First-principles data

Task: estimate the SCAN result for Ba3SnS4O (R3m).
Answer: calculated electronic band gap 2.8 eV

Q: What does DFT (LDA) give for LaSrPSe (R3m) (under biaxial strain of +1.6% in the (0001) plane)?
A: The calculated electronic band gap is 1.0 eV.